First-principles data

Crystal  Symmetry  System  Theory  Remark  Result
InGaZnO4  P2/m  vacancy–silicon complex (VZn–SiGa), Ga and Zn ordered in rows, charge -1, C1 symmetry, local vibrational mode: the highest of 4, mainly a stretch of O-Si  RPBE at r²SCAN's lattice  its lab check passed, but had no case like this  harmonic vibrational frequency 926 cm-1
Si dangling bond with two Ge back bonds and one O back bond near the interface between a HfO2/SiO2 stack and Si0.75Ge0.25(001) strained to the Si lattice constant  -  0.4 Å into the Si0.75Ge0.25 from interface 4, the lower (001) face of Si0.75Ge0.25 against SiO2, total charge -1, reaction: Si-H + H in a bond of the channel → bare Si + H2  HSE06 + transition-state theory with a kT/h prefactor  one path at one site in one model; the bonds that change differ from those named; this method missed its lab check  common logarithm of the forward rate coefficient in s⁻¹, with zero-point correction, at 125 °C -4.7; common logarithm of the forward rate coefficient in s⁻¹, with zero-point correction, at 400 °C 2.7
gaseous WH3⁻  -  quintet, anion of: tungsten trihydride  r²SCAN-D4//ωB97X-D3(BJ)  -  triplet–quintet electronic energy gap, E(triplet) − E(quintet) 0.55 eV
amorphous InGaZnO_x (In/Ga/Zn molar ratio 2/2/1)  -  O atom (bonded to 2 In and 1 Ga; 1.87 Å from the defect) at interstitial H (charge -1; as a hydroxyl; nearest metals Ga at 2.6 Å, In at 2.6 Å, Ga at 2.6 Å, In at 2.7 Å and Ga at 3.1 Å)  HSE06 on r²SCAN geometries  such values missed their lab check; a learned potential made the glass; it may ionize in a larger cell; metals trap two of the electrons, and in HSE06 such forms are almost never as stable as charge +1  nuclear quadrupole coupling constant C_Q of ¹⁷O 3.85 MHz
Pca2₁ Hf0.75Zr0.25O2 with an uncompensated oxygen-vacancy concentration of 3.12% of the O sublattice  -  no applied stress, one quasirandom Hf24Zr8O62 supercell, single-domain homogeneous reversal by way of the T phase (P4_2/nmc)  r²SCAN+rVV10  -  anion switching displacement relative to the cations (mean) 0.604 Å; Z* of an anion averaged over its travel -1.95 e
wet-etch step in which HF in water breaks the Ge-O bond of Ge(OH)2F-OSiH3 (cluster model of the oxide formed on SiGe)  -  3 extra explicit H2O, [etchant] = 1 M, associative pathway  ωB97M-V/SMD//B3LYP-D4  this method missed its lab check  G(reactant complex) − G(separated reactants) at 25 °C 21.8 kJ mol⁻¹; first transition-state free energy with respect to infinitely separated reactants (germanium–fluorine bond formation and hydrogen transfer, 25 °C) 22.9 kJ mol⁻¹; free energy of intermediate 1 (adduct) at 25 °C with respect to the separated reactants -1.0 kJ mol⁻¹; G_rel of the second TS (H transfer and Ge–O bond formation, 25 °C, zero at the isolated reactants) 18.8 kJ mol⁻¹; relative Gibbs energy of the adduct INT2 (25 °C, separated reactants as zero) -1.3 kJ mol⁻¹; G_rel of the 3rd intermediate (adduct, T = 25 °C, zero at isolated reactants) 26.9 kJ mol⁻¹
α-cristobalite SiO2(101) slab bearing 4.9 single silanols (≡Si-OH) per square nanometer of surface  -  band of the antisymmetric C-H stretch of CH2 bonded to C and N (mixed with the symmetric C-H stretch of CH3 bonded to C; the higher in wavenumber of 2 such; one mode per cell) at the reacting site after the step O-H* + Hf(NEtMe)4 → O-Hf(NEtMe)3* + HNEtMe, cell covering 1.6 square nanometres  r²SCAN+rVV10  not checked against measurements; the product may have lower forms  IR intensity per cell with the field normal to the surface 0.2 km/mol
the reaction Si2Cl6* → SiCl2SiCl3* + Cl* on Si-terminated NbSi2(10-12)  -  -  rev-vdW-DF2  not checked against measurements  ΔE_rxn (species adsorbed separately) -1.35 eV
MoOCl4* → MoCl4* + O* on Mo(110) already carrying 23.2 × 10¹⁴ B adatoms/cm²  -  1.12 nm² of surface per periodic cell  harmonic transition-state theory on rev-vdW-DF2  this method missed its lab check on clean surfaces' barriers; an adsorbed state may be short-lived; an earlier saddle may be higher; may be too fast, as any rise to the separated fragments isn't counted  log10 kf(200 °C) in s⁻¹ 2.6; log10 kf(300 °C) in s⁻¹ 4.4; log10 kf(400 °C) in s⁻¹ 5.8
bare (110) face of tungsten  -  reaction HfCp(NMe2)3 → C11H22HfN3* + H* (by C-H scission; HfCp(NMe2)3 = (cyclopentadienyl)tris(dimethylamido)hafnium) at a full inhibitor layer of butanethiol (bound by BuSH → C4H9* + S* + ½ H2; 2.7 per nm²), less one molecule per cell,, cell footprint 1.48 nm²  rev-vdW-DF2//r²SCAN+rVV10  not checked against measurements  ΔEr for forming the adsorbed products from the non-interacting reactants -1.71 eV
Al  Fm-3m  substrate-free layer, 2.96 nm thick, parallel to the (110) plane, d = 21 ML, current parallel to [1-10], T = 300 K  r2SCAN meta-GGA  not checked against measurements  width-normalised ballistic conductance for a chemical potential shift of -0.2 eV 45.7 G₀/nm; width-normalised ballistic conductance for a chemical potential shift of -0.1 eV 46.6 G₀/nm; width-normalised ballistic conductance for a chemical potential shift of +0.1 eV 47.1 G₀/nm; width-normalised ballistic conductance for a chemical potential shift of +0.2 eV 46.5 G₀/nm
amorphous Ta2O5 surface bearing 4.7 OH groups per nm²  -  reaction [C2H5O]* + MoCl5 → Cl* + [C2H5O]MoCl4 at a full inhibitor layer of ethanol (bound by EtOH + OH* → C2H5O* + H2O; 4.7 per nm²), less one molecule per cell,, 1.27 nm² surface unit cell, gas-phase pressure of 10 Pa  transition-state theory on optB88-vdW//r²SCAN+rVV10  not checked against measurements; from a constrained structure, not a true saddle; in the adsorbed product the ligand only bridges to the surface; one patch of a glass that a learned potential made; the separated products may be too high; the slab has a lower form; the top may be a constrained point on the way into the layer; with estimated vibrations  common logarithm of the net per-site reaction rate in s⁻¹ at 250 °C, competition from other reactions ignored 2.5; common logarithm of the net per-site reaction rate in s⁻¹ at 400 °C, competition from other reactions ignored 1.8; common logarithm of the net per-site reaction rate in s⁻¹ at 550 °C, competition from other reactions ignored 1.4
interstitial H in non-crystalline Ga-Zn oxide of metal ratio Ga:Zn = 1:5  -  150-atom cell, configuration 4  r²SCAN + transition-state theory  a learned potential made the glass; not checked against measurements  proton/deuteron diffusivity ratio (100 °C) 1.1; proton/deuteron diffusivity ratio (200 °C) 1.1; proton/deuteron diffusivity ratio (300 °C) 1.1; proton/deuteron diffusivity ratio (400 °C) 1.1
the gas-phase dissociative ionization e⁻ + AsH(NH2) → As(NH2)⁺ + H + 2 e⁻  -  -  r²SCAN-D4//ωB97X-D3(BJ)  not checked against measurements  0 K thermochemical limit for the reaction 10.47 eV
CuAl2  I4/mcm  copper self-interstitial (Cu_i)  PBEsol + defect scattering theory  not checked against measurements  orientationally averaged specific residual resistivity (dilute limit) 3.46 μΩ cm per at.%
atomic H adsorbed on Al-terminated RuAl(100) precovered with 5.6 CH3 per nm²  -  1.07 nm² cell  rev-vdW-DF2  this method missed its lab check on clean surfaces  E_form (ref. H2(g)) -0.24 eV; ΔΔE_ads vs. clean surface (positive = weaker binding) -0.05 eV
Rh_5 cluster on fluorinated α-Al2O3(0001) (15.3 bridging F/nm²)  -  minimum-energy configuration found, non-reacted with the surface  DFT (PBEsol)  the same calculation in r2SCAN+rVV10 missed its lab check  cluster binding energy per atom vs. separated adatoms on the surface (positive = bound) 3.45 eV; energy cost of splitting off one atom as an isolated adatom 4.89 eV; formation energy per atom with respect to bulk metal 3.21 eV; cohesive energy per atom of the adsorbed cluster, including its bonding to the surface, vs. free atoms (positive = bound) 3.47 eV; fragmentation energy, N → 3 + 2 atoms, both fragments adsorbed 5.38 eV
an isolated pair of neutral Sc and Hf atoms  -  lowest electronic state found, spin-unrestricted  scalar-relativistic r²SCAN  -  net number of unpaired electrons at 0.3 Å 1; net number of unpaired electrons at 0.35 Å 1; net number of unpaired electrons at 0.4 Å 1; net number of unpaired electrons at 0.45 Å 1; net number of unpaired electrons at 0.5 Å 1; net number of unpaired electrons at 0.6 Å 1
the reaction NH3* + Cl* → NH2* + HCl* on Al/Ir-terminated IrAl(110)  -  -  harmonic transition-state theory on RPBE//rev-vdW-DF2  -  common logarithm of the rate constant of the back reaction in s⁻¹ per site, at 300 °C and unit coverages 7.8
*Al(CH3)2Cl2 → *Al(CH3)2Cl + *Cl on Al3Ta(110) (Al-terminated)  -  -  r²SCAN+rVV10//rev-vdW-DF2  this method puts whole depositions too far uphill  ΔE_rxn (species adsorbed separately) -0.33 eV
transition state for gas-phase ligand exchange between Pt(CH3)2(CO)2 and SiH2Cl2 to give Pt(CH3)Cl(CO)2 and SiH2ClCH3  -  along the singlet reaction coordinate  ωB97X-D3(BJ)  -  modulus of the imaginary frequency ω‡ 64 cm-1; total Hirshfeld charge of the reactant 1 fragment 0.53 e
Ru_i in amorphous Y2Si2O7  -  net charge 0, mean of the cells  HSE06 on r²SCAN geometries  not checked against measurements; a learned potential made the glass; a saddle is unconfirmed  Em (10 Å, from lowest-energy site) 2.66 eV
m-HfO2  -  gold substituting for hafnium (AuHf), total spin moment of 0 μB in the -3 charge state and 1 μB in the -4 charge state  DD-r²SCAN  it has rearranged away from the named sites; one charge is never the lowest (negative U)  (−3/−4) CTL above the VBM 5.95 eV; (−3/−4) CTL below the CBM 0.63 eV
Si(001)-2×1 with all other surface sites capped by H  -  band of the antisymmetric deformation of CH3 bonded to Ge (2 modes per cell) at the reacting site after the step SiH3CH3(g) → SiH3* + CH3* (at the two atoms of one dimer (bare Ge and bare Ge)), cell covering 2.4 square nanometres  rev-vdW-DF2  not checked against measurements; the product may have lower forms  IR intensity per cell with the field normal to the surface 0.3 km/mol